Calculated properties

| Compound | Theory | Remark | Standard-state reduction potential referenced to SHE [V] |
|---|---|---|---|
| aqueous half-reaction [WO4]²⁻ + 2 H2O + H⁺ + e⁻ ⇌ [WO(OH)5]²⁻ | LC-ωPBE-D3(BJ)/SMD//B3LYP-D4 with no outer waters | the same calculation in ωB97M-V/SMD missed its lab check; the method's mean absolute error on like measurements is 0.44 V | -1.05 |